crystal  functional  E − E_initial [eV]
Si: the Si(001) surface with 1 Al and 3 H added, structure 28f723  r2SCAN meta-GGA  -1.85